Computed values

Crystal & Space group & System & Theory & Remark & Isotropic ²⁹Si hyperfine coupling a [MHz] & Axial ²⁹Si hyperfine coupling b (A∥ = a + 2b) [MHz] \\
\hline
silicon & - & Cu_{Si} center, charge -2, spin 1/2, about Cs symmetry, nucleus: Si with 4 Si at 2.36 to 2.37 Å, 3.94 Å from the atom with the most spin, mean of 2 alike & PBEsol on HSE06 geometries & the isotropic part lacks core polarization & -19.3 & -3.34 \\
β-Si3N4 & P63/m & vacancy of N next to interstitial H, charge -1, spin 1/2, on the N site with 3 Si at a mean 1.74 Å, about C1 symmetry, nucleus: Si with 3 N at 1.79 to 1.82 Å, 2.79 Å from the atom with the most spin & r²SCAN on HSE06 geometries & this charge is never the stable one; the isotropic part lacks core polarization & 46.0 & -12.0 \\
3C-silicon carbide & F-43m, #216 & H_{i} center, 3C polytype, charge 0, spin 1/2, about Cs symmetry, nucleus: Si with 4 C at 1.87 to 1.90 Å, 2.71 Å from the atom with the most spin, mean of 3 alike & r²SCAN on HSE06 geometries & this charge is never the stable one; the cell is far too small for this state; the isotropic part lacks core polarization & -6.11 & -0.57 \\
Si2N2O & Cmc21 & F on O's site next to a vacancy of Si, charge -1, spin 1, about C1 symmetry, nucleus: Si with 1 O at 1.63 Å and 3 N at 1.69 to 1.74 Å, 1.69 Å from the atom with the most spin & HSE06 & the isotropic part lacks core polarization & 15.0 & -1.20 \\